Computed values

When the cesium ruthenium chloride Cs2RuCl6 (Fm-3m, cubic) is calculated with r2SCAN+rVV10, the maximum local magnetic moment is 1.35 μ_B and the magnetization is 0.00 T.
We ran strained cells' levels (r2SCAN, without spin-orbit coupling) on Al2SiTe (I-42d, tetragonal) and found that its deformation potential Ξ of the conduction band is 2.3 eV.